With rev-vdW-DF2, we obtain for Hf substituting for Nb in NbRuCu in I4mm (1 in 9) (remark: doubtful: it includes the strain energy of another functional's geometry) a substitutional energy of -0.91 eV.